Computed values

| formula | space group | case | theory | threshold energy for strong absorption (10 per micrometer) [eV] | optical reflectivity at a wavelength of 589 nm [%] | real part of the complex refractive index at 589 nm | absorption index k at 589 nm | real part of the complex refractive index at 193 nm | absorption index k at 193 nm | measured |
|---|---|---|---|---|---|---|---|---|---|---|
| Hg2GeS4 | I-42m | - | DFT (r2SCAN) | 2.539 | 24.80 | 2.962 | 0.242 | 2.252 | 1.468 | - |
| Cu3LiNa2C6 | R32 | - | hybrid DFT (HSE06) | 3.429 | 9.666 | 1.902 | 0.000 | 1.408 | 0.884 | - |
| CuAu-ordered copper gallium ditelluride | - | - | DFT (r2SCAN) | 1.351 | 30.23 | 3.199 | 0.841 | 1.943 | 2.111 | CuGaTe2 (I-42d): refractive index = 2.83 (at 2480 nm) |
| MoPb3O6 | C2/m | -3% biaxial strain parallel to (001) | MS2 | 2.053 | 34.04 | 3.716 | 0.544 | 1.978 | 1.310 | - |